Calculated properties

Crystal; Space group; System; Theory; Remark; Work function Φ [eV]
PuOI; P4/nmm; two-dimensional crystal, 2 layers; rev-vdW-DF2+SOC; doubtful; 4.55
AgIn; -; (100) film, about 13 Å thick (on the ordered crystal's own axes); r2SCAN; -; 4.05
Hf2Sn; I4/mmm; (001) surface, 4.8 Å film; r2SCAN; -; 3.48
ScHfIr2; P4/mmm; (110) face, 4.4 Å film; TM; -; 4.04
Y5Au4Al; P4/mmm; (110) face, 5.0 Å film; GAM; -; 3.22
Zr2Ni2Ag; P4/mbm; (100) face, 10.5 Å film; HSE06; -; 3.54
VWRu; -; (100)-oriented film, about 8 Å thick, with Ni for the outermost Ru; PBEsol; -; 3.86
Ti2GaGe3; -; (010)-oriented film, about 11 Å thick (on the ordered crystal's own axes), with Hf for the outermost Ti; r2SCAN; -; 4.57
YRh2Ga2; -; (100)-oriented film, about 8 Å thick (on the ordered crystal's own axes); WC; -; 4.03
ZrV4Ru5; P4/mmm; (110) face, 4.2 Å film; PBEsol; -; 4.50
LaGa3; C2/m; (010) face, 10.6 Å film; LDA; -; 3.91
Mo3MnGa2C2; P3m1; (11-20) surface, 4.5 Å film; HSE06; -; 4.02
FeAl6Ge2; P-62m; (10-10) surface, 5.8 Å film; PBEsol; -; 4.21
FePt2Ni8; C2/m; (100) face, 18.5 Å film; HSE06; doubtful: the cells may be in different spin or electronic states, so their differences needn't come from the stated change; 4.51
ruthenium monoboride (RuB); -; (10-10)-oriented film, about 12 Å thick; WC; -; 5.12
TiSi2-type RuAl2; -; (100) face, 10.6 Å film; HLE16; -; 5.19
TaV3Ga2C2; P3m1; (11-20) face, 5.9 Å film; PBEsol; -; 3.87
RhSb3S8; R-3m; two-dimensional crystal, 2 layers; HSE06+D3(BJ); -; 5.26
Ta6W5Al; Immm; (001) surface, 20.5 Å film; SG4; -; 4.90
NbRhCoGa; F-43m; (110) face, 6.4 Å film; PBEsol; -; 4.48
RuRh4Al5; P4/mmm; (110) face, 4.2 Å film; PBEsol; -; 4.85
Mn2Ge; I4/mmm; (001) face, 12.3 Å film; PBEsol+SOC; -; 4.33
Ba2LaRhO6; Fm-3m; (110) surface, 12.0 Å film; r2SCAN; -; 3.87
CaTiIr2Ge; I-4m2; (100) face, 6.0 Å film; r2SCAN; -; 3.75
HfNb2B4; Immm; (010) face, 8.3 Å film; HSEsol; -; 4.49
LaCu2SnSb; -; (110)-oriented film, about 9 Å thick ({100} on the underlying tetragonal axes), with Ag for the outermost Cu; BLYP; -; 3.37
PdHg; P2_13; (110) face, 11.0 Å film; r2SCAN; -; 4.52
Fe3Ni5; R3m; (11-20) surface, 6.2 Å film; N12; -; 4.06
SrCaAg; I4mm; (100) face, 3.8 Å film; r2SCAN; doubtful: the cells may differ in a second way, such as a distortion that only some of them made, so their differences needn't come from the stated change; 3.12
MgIn2As2; -; (10-10)-oriented film, about 10 Å thick (on the ordered crystal's own axes), with Tl for the outermost In; HSE06; -; 4.58
CrZrCN; R3m; (11-20) face, 4.7 Å film; r2SCAN; "not the ground state; doubtful"; 3.41
nickel germanide (NiGe); P4/nmm; (001) face, 4.8 Å film; r2SCAN; doubtful: the k-mesh, or the interpolation on it, may be too coarse; 4.66